formula  system  theory  remark  quadrupole coupling C_Q of ¹⁷O [MHz]
low-density a-InGaZnO4 model with ρ = 5.53 g·cm⁻³  O atom (bonded to 1 Ga and 3 Zn; 3.91 Å from the defect) at an O vacancy (charge +2; the missing O was bonded to 1 In, 1 Ga and 1 Zn; nearest metals Ga at 2.0 Å, Zn at 2.1 Å, In at 2.3 Å, Ga at 2.6 Å and Ga at 3.3 Å)  LAK on r2SCAN geometries  such values missed their lab check; a learned potential made the glass; includes a lasting rearrangement of the glass  -3.83